Computed values

Q: What does PBEsol give for Ba2GaNbO6 in P4/mmm (-0.8% uniaxial strain along [100]) (remark: doubtful)?
A: The directional harmonic mean hole mass ⟨1/m_h*⟩⁻¹ is 1.462 m0.